{"compound": "Al5P3As2", "space_group": "R3m", "method": "GFN1-xTB (tight binding)", "c44 [GPa]": 29.67, "polycrystalline Poisson's ratio ν (Hill average)": 0.287, "calculated Vickers hardness (empirical relation) [GPa]": 5.157, "speed of sound (longitudinal, polycrystalline) [km/s]": 6.257, "polycrystalline transverse sound velocity [km/s]": 3.418, "ΘD (elastic) [K]": 408.4}